Calculated properties

an O vacancy with added N near the interface of amorphous Al2O3 on amorphous InGaZnO4, 5.1 Å into the amorphous Al2O3 from interface 2 by TASK (remark: one site in one model; includes a wider rearrangement of the stack; an unsure charge correction; the same calculation in HSE06 missed its lab check) → trap energy ET − EV for the +4/+2 transition, with respect to the a-InGaZnO4 valence band 0.92 eV
the reaction CCCHCC* → CHCC* + C2* on Al/Rh-terminated RhAl(110) by harmonic transition-state theory on optB88-vdW//rev-vdW-DF2 (remark: the same calculation in rev-vdW-DF2 missed its lab check on barriers) → log10 kf(200 °C) in s⁻¹ -6.8, log10 kf(300 °C) in s⁻¹ -3.4, log10 kf(400 °C) in s⁻¹ -1.0, lg(k_rev/s⁻¹) at 300 °C, site-normalised, unit coverages 3.0
grain boundary diffusion of P along the Σ5 (310)[001] symmetric tilt grain boundary in fcc Cu by DFT-r2SCAN (remark: this method missed its lab check; may depend on the cell's width) → sum of migration energy along [1-30] and any defect formation energy 1.45 eV, activation energy in the easiest direction minus the bulk value -0.87 eV, minimum Qgb plus segregation energy, relative to lattice diffusion -1.64 eV
TiN(111), with a full layer of O in the places of the next N, after adsorbing 6.5 Cl per nm², reaction 1/2 Cl2(g) → Cl(surface), 0.93 nm² cell by RPBE//r²SCAN+rVV10 (remark: not checked against measurements; a rebuilt layer, which a real surface needn't reach) → mean ΔE_rxn from zero up to this coverage -1.39 eV, mean energy change of the reaction on going from 3.2 nm⁻² to this coverage -0.71 eV